crystal	symmetry	functional	min. optical phonon freq. at Γ (imag. as negative) [1/cm]
orthorhombic Ni<sub>3</sub>Pd<sub>2</sub>RuSi<sub>3</sub>	Amm2	PET-OMat-S (machine-learned potential)	95.42